## amorphous In-Ga-Zn oxide (In:Ga:Zn = 1:2:1), O atom (bonded to 1 In, 2 Ga and 1 Zn; 3.22 Å from the defect) at interstitial H (charge -1; as H on metal; nearest metals Ga at 1.6 Å, Ga at 2.7 Å, Ga at 2.9 Å, Zn at 3.2 Å and Zn at 3.4 Å)
LAK on r2SCAN geometries results
remark: such values missed their lab check; a learned potential made the glass; usually not the lowest form at this charge
oxygen-17 quadrupolar coupling C_Q: 1.79 MHz

## Si2Cl6/Mo3Si(110) (Si termination, CO precoverage 3.0 nm⁻²), 1.35 nm² surface supercell
rev-vdW-DF2 results
d_max(Cl-Si) within the adsorbate: 2.07 Å
Si–Si bond distance in the adsorbate: 2.35 Å

## hydroxylated (101) face of α-cristobalite SiO2 with 4.9 OH nm⁻² present as single silanols, band of the rock of CH3 bonded to C (mixed with the N-C stretch of CH2 bonded to C and N; C-C stretch of CH3 bonded to C; the 2nd highest in wavenumber of 3 such; one mode per cell) at the reacting site after the step O-H* + Hf(NEtMe)4 → O-Hf(NEtMe)3* + HNEtMe, 1.6 nm² supercell
r2SCAN+rVV10 results
remark: not checked against measurements; the product may have lower forms
integrated IR absorption intensity per cell, polarised along the surface normal: 2.4 km/mol

## Si-Si bond cleavage in SiH(OSiH3)(SiH3)-SiH3 (a cluster model of the native oxide on silicon) by NH2O⁻ in aqueous solution, extra explicit waters: 3, etchant: 1 M, mechanism: associative
PBE0-D3(BJ)/SMD//B3LYP-D4 results
remark: this method missed its lab check
effective activation Gibbs energy at 25 °C (maximum rise above the lowest preceding minimum, reactants included): 57.6 kJ mol⁻¹
log10 k (Eyring, per bond, k in s⁻¹, 25 °C, 1 M etchant): 2.7

## amorphous Ga-Zn mixed oxide with a molar Ga-to-Zn ratio of 1:1, Ga atom (bonded to 4 O; 3.68 Å from the defect) at an O vacancy (charge +2; the missing O was bonded to 2 Ga and 1 Zn; nearest metals Ga at 1.6 Å, Ga at 2.0 Å, Zn at 2.0 Å, Zn at 3.0 Å and Zn at 3.4 Å)
LAK on r2SCAN geometries results
remark: such values missed their lab check; a learned potential made the glass; includes a lasting rearrangement of the glass
⁷¹Ga quadrupolar coupling constant C_Q: 11.5 MHz

## clean m-HfO2(-111), O atom (bonded to C, and to Hf of the surface; O-C 1.17 Å, O-surface Hf 2.45 Å; one of 2 alike) of intact adsorbed dicobalt hexacarbonyl tert-butylacetylene, areal coverage of 0.76 per square nanometer
r2SCAN on r2SCAN+rVV10 geometries results
remark: at best metastable, as a reacted form is lower; less sure, as electrons probably drifted into a level that the hole pulls down
Bader charge on core-ionised O, counting the hole's positive charge: -0.75 e
Bader electrons gained by the adsorbate upon core-hole creation (overestimates the charge transfer): 0.13

## interstitial O in amorphous In-Ga-Zn oxide (In:Ga:Zn = 3:2:1)
r²SCAN results
remark: a learned potential made the glass; not checked against measurements, and a related check on crystals missed
standard deviation of the ε(0/-2) transition level across defect sites: 0.19 eV

## a 3-atom Pd cluster on bare Si(100), with buckled dimers (p(2×2)), lowest form found, unreacted with the surface
r2SCAN+rVV10 results
remark: this method missed its lab check; rests on an intact structure that is metastable against reacting with the surface; this method wrongly makes the bulk metal magnetic; the flat form isn't level
excess energy per atom relative to the bulk metal: 0.00 eV

## Ir(111) with 8.8 F/nm² on the terrace, etch step *IrF5 + *F → IrF6(g) (the Ir is an adatom, and takes F from the terrace), surface unit cell of 1.02 nm²
rev-vdW-DF2//r2SCAN+rVV10 results
remark: not checked against measurements; the path was followed in a higher electronic state
ΔE_rxn before desorption of the products: 0.58 eV

## isolated Ir atom adsorbed on 1L-WS2 at +3% biaxial strain
PBEsol results
remark: the same calculation in r2SCAN+rVV10 missed its lab check on metal adatoms
adatom adsorption energy, E_ads = E(slab+atom) − E(slab) − E(atom): -3.908 eV

## a free-standing (011) film of 8 cation layers cut from monoclinic (P21/c) Hf0.5Zr0.5O2, Hf and Zr in alternate planes, with 1 × (3 O replaced by 2 N) on each face per 38 Å² cell
one-shot HSE06 on r2SCAN+rVV10 orbitals and geometries results
remark: not checked against measurements; the k-mesh can miss a band edge
IE (higher-E_vac face): 5.95 eV
ionization energy of the surface with the lower vacuum level: 5.91 eV
χ (face with higher E_vac): 1.30 eV
lower-vacuum-level-side electron affinity: 1.26 eV
calculated band gap (counting any surface states): 4.7 eV

## (methylcyclopentadienyl)trimethylplatinum on pristine molybdenum (110), coverage 0.89 × 10¹⁴ cm⁻², molecular state
rev-vdW-DF2 results
remark: the same calculation in r2SCAN+rVV10 missed its lab check; partly dissociated, with a bond stretched by over 18%
adsorbate binding energy Eb (more negative = stronger binding): -4.54 eV

## hydroxylated α-Al2O3(0001), with 15.3 bridging OH per nm², reaction O-H* + TiF4 → O-TiF3* + HF (first ligand exchange), 1.37 nm² surface cell
transition-state theory on HSE06-D3(BJ)//r2SCAN+rVV10 results
remark: r2SCAN+rVV10 missed its lab check on barriers
log10 of the first-order rate constant in s⁻¹ for barrier crossing from the adsorbed state at 100 °C: 8.8
log10 of the first-order rate constant in s⁻¹ for barrier crossing from the adsorbed state at 200 °C: 9.6
log10 of the first-order rate constant in s⁻¹ for barrier crossing from the adsorbed state at 300 °C: 10.1
log10 of the first-order rate constant in s⁻¹ for barrier crossing from the adsorbed state at 400 °C: 10.5

## the gas-phase dissociative ionization e⁻ + ZrH(vinyl)3 → Zr(vinyl)3 + H⁺ + 2 e⁻
PBE0-D3(BJ)//ωB97X-D3(BJ) results
remark: not checked against measurements
Eth (thermochemical, 0 K): 16.52 eV

## rearranged bare monoclinic ZrO2(001) after replacement of 5.6 O/nm² with 2 F each, surface unit cell of 1.07 nm²
RPBE//r2SCAN+rVV10 results
change in vacuum level on surface modification, aligned to the potential in the slab interior: 0.78 eV

## C2/m β-Ga2O3 as a free-standing (100) film of 6 cation layers, orientation referred to a 12.2 Å × 3.0 Å × 5.8 Å cell, 2×1 periodic cell, after adsorption of 5 H2O per 35 Å² on each face
PBEsol on r2SCAN+rVV10 geometries results
remark: not checked against measurements; some molecules are loosely bound and turn easily; sensitive to the arrangement of H
magnitude of the vacuum-level step across the film: 0.05 eV

## Ti2CN (I4_1/amd), interstitial F (F(i)) diffusion, parallel to [001], the direction of highest diffusivity, in F2 gas at 1 bar, treated as a dilute solid solution with no compound phases, at equilibrium F replaces one N and pushes it off its site
r2SCAN+rVV10 + harmonic transition-state theory on rescaled r2SCAN geometries and vibrations results
remark: not checked against measurements; the lowest interstitial has a host atom off its site, which may take a high barrier to reach; in the undisturbed crystal it would dissolve less, bind to vacancies much more strongly and perhaps move faster; reaching this path from the most stable site may cost more
log₁₀ of the permeability Φ (atoms m⁻¹ s⁻¹) at 100 °C: -25.5
log₁₀ of the permeability Φ (atoms m⁻¹ s⁻¹) at 400 °C: -6.2
log₁₀ of the permeability Φ (atoms m⁻¹ s⁻¹) at 800 °C: 2.8

## P21/c Hf0.5Zr0.5O2 with 6.25% of the cations replaced by Na, charge-balanced by O vacancies at 4.69% site concentration, fully relaxed, single Hf15Zr15Na2O61 SQS
r2SCAN+rVV10 results
remark: not checked against measurements
energy relative to the polar orthorhombic Pca2_1 phase: -39.7 meV per formula unit

## reaction Ru(dmpd)2* → Ru(dmpd)* + dmpd* on Ru(10-15) precovered with 5.9 NH per nm², 1.69 nm² cell, dmpd: 2,4-dimethylpentadienyl
harmonic transition-state theory on RPBE//rev-vdW-DF2 results
remark: the layer rearranges into a higher form than its reference, and a lower one may exist; the search may have missed a lower arrangement of the layer; may be too fast, as any rise to the separated fragments isn't counted; DFT didn't follow the whole path
log10(reaction probability per collision from the gas) at 300 °C, site blocking by the layer ignored: -20.7

## additional B atom in a-Ti60Ni40, in one cell, at the highest saddle of the easiest endless path, with nearby atoms Ni 1.88, Ni 1.93, Ti 2.17, Ti 2.23, Ti 2.25, Ti 2.41 Å away, without zero-point energy
r²SCAN results
remark: not checked against measurements; a most stable site has a host atom moved to another place, and a lower one may have been missed; the chain of hops may not join up in DFT; a learned potential made the glass
diffusion energy barrier: 2.08 eV

## Ga interstitial in a-WN, inserted into the largest voids, then relaxed, average over sites
r²SCAN results
remark: this method missed its lab check; a learned potential made the glass; some hops end in hardly any well; the glass settled further at some sites; a lower path may be missing; an estimate, as the glass settled further at some sites; other atoms move most in some hops; single hops understate the barrier to diffusion
dissolution energy at the saddle point of the lowest-barrier hop, relative to bulk Ga: 2.84 eV

## ordered ZnSe0.25S0.75 (P-43m), B atom occupying a S lattice site (B(S)), ordered alloy
r2SCAN with HSE06 band edges results
zero-phonon line (ZPL) for electron capture at q = 0: 1.70 eV
relaxation energy E_rel (electron capture, initial charge 0): 0.33 eV
avg. phonon energy (e⁻ capture at q = 0): 27 meV
lower bound on the electron–phonon coupling strength (Huang–Rhys S) for electron capture at defect charge 0: 12.3
classical energy barrier to non-radiative electron capture by the defect in charge state 0: 1.42 eV
FWHM at 300 K of the luminescence from electron capture by a centre of charge 0: 0.32 eV

## adsorbate-free W (110) facet, F atom (bonded to 2 W of the surface; one of 2 alike) of the adsorbed product of the step WF5* → WF4* + F* (earlier: WF6 dissociates at its bond to F), areal coverage of 0.88 per square nanometer
RPBE ΔSCF on r2SCAN+rVV10 geometries results
remark: its lab check passed, but had no case like this; the product may have lower forms
EB(F 1s) (EF = 0, calibrated to one experimental line): 684.47 eV

## gaseous CoClBr2, name: dibromochlorocobalt
binary-encounter-Bethe (BEB) theory on G0W0 levels//ωB97X-D3(BJ) results
remark: not checked against measurements
total ionisation cross section σ_ion for 12 eV electrons: 0.353 Å²
total ionisation cross section σ_ion for 15 eV electrons: 2.52 Å²
total ionisation cross section σ_ion for 20 eV electrons: 5.95 Å²
total ionisation cross section σ_ion for 30 eV electrons: 10.3 Å²
total ionisation cross section σ_ion for 50 eV electrons: 13.7 Å²
total ionisation cross section σ_ion for 70 eV electrons: 14.3 Å²